AgIInN (C2, #5) by HSE06 -> calculated band gap 0.37 eV
Ir2MgSi(110) surface (Fm-3m, #225), 4.2 Å slab by r2SCAN -> density of states within about 0.2 eV of the Fermi level 0.679 states/eV per atom
hexagonal vanadium diboride, neutral vanadium vacancy (Vac_{V}), 24-atom supercell by r2SCAN -> mean outward shift of the defect site's first shell of neighbours -0.030 Å, largest shift of a host atom 0.033 Å
L11 CuNi(11-20) surface, 6.2 Å slab by LDA (remark: doubtful: it includes the strain energy of another functional's geometry) -> surface energy 2.58 J/m2